Simulation summary

- α″-Fe8N, (101) surface plane, 12.4 Å slab: GGA-PBEsol γ_surf 2.78 J m-2
- Sc2Co3Al, (10-10)-oriented film, ca. 9 Å thick, in the ordered crystal's own setting: GGA-PBEsol work function 3.49 eV
- Sr2Pt2In (space group #15): GGA-PBEsol formation energy per atom -0.79 eV/atom
- CsAuF4 (space group #12), Pt_Au defect (site 2 of 2), substituted fraction x = 1/4: HSE calculated HOMO-LUMO energy gap ΔEHL 2.098 eV, net magnetic moment of the simulation cell (spin only) 1 Bohr magnetons, maximum local spin moment 0.735 Bohr magnetons
- stannite Cu2HgSiTe4 (space group #121), Bi_Hg defect, substituted fraction x = 1/5: r²SCAN+D3(BJ) (remark: doubtful: it includes the strain energy of another functional's geometry) substitution energy 1.23 eV
- Mg3ZnAl3 (space group #176): r²SCAN atomic volume 18.1 Å³/atom
- Sc8C3O (space group #166), Mo_Sc defect (next to 3 C), substituted fraction x = 1/16: HSE density of states within about 0.4 eV of the Fermi energy 0.442 states/eV per atom
- Na5CuN2 (space group #139): MACE-MPA-0 (machine-learned potential) formation energy per atom 0.06 eV/atom